Simulation summary

crystal	method	reflectivity at 555 nm [%]	absolute reflectance anisotropy between polarizations at 555 nm [points]
MgZn2-type ScRe$_{2}$	r2SCAN meta-GGA	63	3